DFT results

A (10-10)-oriented surface of MgPdO2 in R-3m (4.4 Å thick) was studied in DFT-r2SCAN, where its work function φ equals 5.00 eV.

TeSe in P2 was studied in PBE+D3(BJ), where its calculated density equals 6.112 g cm⁻³, its mean nearest-neighbour (NN) spacing equals 2.618 Å, its average nearest-neighbor distance around Te (CN = 2) equals 2.752 Å and its average nearest-neighbor distance around Se (CN = 2) equals 2.625 Å.

The (110) surface of zinc-blende GaN in F-43m (6.3 Å film) was studied in DFT (LDA), where its surface formation energy equals 2.15 J/m2.

Within PBE+D3(BJ), CuIn2Te4 in I-4 (remark: doubtful) is found to have a DOS within ~0.4 eV of EF of 0.442 states/eV per atom.

A (010)-oriented surface of In2AlPSb2 in Cm (4.4 Å thick) was studied in DFT (LDA) (remark: doubtful: it includes the strain energy of another functional's geometry), where its surface formation energy equals 0.54 J/m2.

Within optB88-vdW, neutral lithium at an interstitial site (Li_i) in beta-MgCl2 (Mg-rich limit, 27-atom supercell) (remark: doubtful: it includes the strain energy of another functional's geometry) is found to have an E_form of 1.66 eV.

Sodium on the calcium site (Na_Ca) in Ca2ZnP2 in I4/mmm (1-in-10 replacement) was studied in DFT-PBEsol, where its energy of substitution equals 2.16 eV.

A neutral O vacancy (site 2 of 2) in HInO2 in Pmn21 (32-atom cell, from the pure elements) was studied in DFT-r2SCAN, where its E_form equals 4.47 eV.

Within DFT-PBE, Cr3B4 in Immm (remark: doubtful: it includes the strain energy of another functional's geometry) is found to have a formation energy of -0.45 eV per atom. In experiments on Cr3B4 (Immm), the formation enthalpy is -281.2 kJ/mol (orthorhombic, 298 K).

Within PBE+D3(BJ), Ta2SeS4 in C2/m is found to have a calculated density of 6.746 g cm⁻³, a mean nearest-neighbour (NN) spacing of 2.433 Å, a length of lattice vector a of 15.63 Å, a b of 3.377 Å, a lattice parameter c of 5.564 Å and a conventional unit cell angle β of 107.5 °.

Within DFT-PBE, WMo7N8 in Cm is found to have a DOS within ~0.4 eV of EF of 0.402 states/eV per atom.

Ga2AlP2Sb in P3m1 was studied in WC, where its theoretical E_LUMO − E_HOMO equals 0.000 eV.